[r2SCAN meta-GGA] monoclinic strontium aluminum arsenide Sr3Al2As4 (space group C2/c, No. 15): bandgap at room temperature calculated with r²SCAN+rVV10 = 1.38 eV